Q: What does r2SCAN meta-GGA give for Ta2NbO8 (space group C2, #5)?
A: The bulk elastic modulus is 193 GPa.

Q: What does r2SCAN+rVV10 give for Mg2(BO3)(OH) (space group Pna21, #33)?
A: The bulk elastic modulus is 120 GPa.

Task: estimate the r2SCAN meta-GGA result for CeBN (space group Cmcm, #63) (no spin).
Answer: bulk elastic modulus 172 GPa

Q: What does r2SCAN+rVV10 give for HgZn4Se5 (space group C2, #5)?
A: The bulk elastic modulus is 65 GPa.

Task: estimate the r2SCAN+U result for MgNiMnO4 (space group Pmma).
Answer: bulk elastic modulus 144 GPa

Task: estimate the r2SCAN meta-GGA result for NaSrCd2GeBi (space group P21/m).
Answer: bulk elastic modulus 40 GPa

Task: estimate the r2SCAN meta-GGA result for NbCr4Al8 (space group I4/mmm).
Answer: bulk elastic modulus 111 GPa

Q: What does r2SCAN+U give for CuCd2O3 (space group C2/c, #15)?
A: The bulk elastic modulus is 147 GPa.

Q: What does r2SCAN meta-GGA give for Co3Se4 (space group C2/c, #15)?
A: The bulk elastic modulus is 86 GPa.

Task: estimate the r2SCAN meta-GGA result for Zr5NbC5 (space group C2/m, #12).
Answer: bulk elastic modulus 213 GPa

Task: estimate the DFT (PBEsol) result for NiPd8B (space group C2/m).
Answer: bulk elastic modulus 199 GPa

Q: What does r2SCAN+rVV10 give for TiAs (space group Fm-3m, #225)?
A: The bulk elastic modulus is 122 GPa.